Calculated properties

Formula; Case; Functional; Shortest Ni-Rh distance from the solute [Å]; net Bader charge of the Ni solute [e]; Local magnetic moment of the Ni solute from Hirshfeld analysis [μ_B]; Voronoi atomic volume of segregated Ni [Å3]
Ni at the Σ9 (114)[1-10] symmetric tilt grain boundary in fcc Rh; most stable site, one solute atom per 1.23 nm²; r2SCAN; 2.52; 0.23; 0.68; 13.2